MnFe₃PtCo (Pmm2, no. 25) / PET-OMat-S (machine-learned potential) (remark: without LO-TO splitting) / top zone-centre optical mode: 245 cm⁻¹
GdScGa (I4/mmm, no. 139) / PET-OMat-S (machine-learned potential) (remark: without LO-TO splitting) / top zone-centre optical mode: 252 cm⁻¹